amorphous Zr0.7Zn0.3O1.7/4H-SiC by r²SCAN with hybrid band edges (remark: a learned potential made the glass; this method failed a lab check: barrier for electrons) → conduction band offset (Zr0.7Zn0.3O1.7 minus 4H-SiC) 0.328 eV